Computed values

Q: What does DFT-PBE give for a neutral Li-on-Na antisite in Na2Li2Ba3SrH12 (P-4m2) (40-atom cell)?
A: The mean outward displacement of first-shell atoms from the defect site is -0.141 angstrom and the largest atomic shift in the host crystal is 0.172 angstrom.

Q: What does DFT-PBEsol give for η2-CuAl?
A: The shortest interatomic contact is 2.373 angstrom.